1. trigonal Y3PS2 (P-3m1, No. 164), (10-10) face, 13.5 Å thin film: r²SCAN calculated band gap 0.00 eV
2. cassiterite (tin dioxide), Cu dopant on a Sn site (CuSn), substituted fraction x = 1/8: r²SCAN+rVV10 (remark: doubtful: the moment doesn't fit the electron count, so bands are partly filled on this k-mesh) net spin moment of the cell 0.509 μB, largest spin moment on one atom 0.242 μB
3. orthorhombic CoTeI (Pmmn, No. 59), 2D form, 3L: rVV10 work function 5.27 eV
4. rhombohedral Co2Sb3 (R-3c, No. 167): PET-OMat-S (machine-learned potential) elastic constant C44 61.91 GPa, Poisson's ratio (Hill average) 0.306, longitudinal speed of sound in a polycrystal 4.320 km/s, transverse speed of sound in a polycrystal 2.283 km/s, elastic Debye temperature 282.4 K
5. orthorhombic magnesium orthogermanate (Pbam, No. 55), (010) face, 9.0 Å thin film: r²SCAN ionization potential 6.75 eV
6. gallium-III, (100) face, 11.2 Å thin film: HSE06 (remark: doubtful) density of states within about 0.2 eV of the Fermi level 0.386 states/eV per atom
7. monoclinic NaCoNi2O6 (C2/m, No. 12), (010) face, 12.5 Å thin film: r²SCAN+rVV10 surface energy 1.74 J/m²
8. orthorhombic MgPd2 (Pnma, No. 62), (010) face, 8.2 Å thin film: HISS calculated band gap 0.00 eV
9. hexagonal TiMoB4 (P6/mmm, No. 191): r²SCAN-L density of states within about 0.4 eV of the Fermi level 0.367 states/eV per atom
10. AlInGa6Te4Se4 (P1): LDA (remark: doubtful: it includes the strain energy of another functional's geometry) energy of mixing from InGa3Te2Se2 and AlGa3Te2Se2 in the Cm structure 0.053 meV/atom
11. NaTaOCl4, neutral Ta vacancy in a sheet, 28-atom cell: PBEsol work function 7.42 eV
12. Sc5SiSe4 (I4/m), (100) surface, 4.3 Å film: HSE06 (remark: doubtful: it includes the strain energy of another functional's geometry) surface energy 0.92 J/m²
13. orthorhombic Fr4RbBr5 (Immm, No. 71), (100) face, 5.1 Å thin film: SCAN+rVV10 ionization potential 5.71 eV
14. monoclinic LaPbO2Cl (P2_1/m, No. 11), (001) face, 15.8 Å thin film: HSE06 calculated smallest direct gap 4.133 eV
15. hexagonal LaZnSi (P-6m2, No. 187), (11-20) face, 10.4 Å thin film: GAM work function 3.28 eV
16. orthorhombic BaPbTi2O6 (Pmm2, No. 25): r²SCAN mean electron effective mass 0.87 electron masses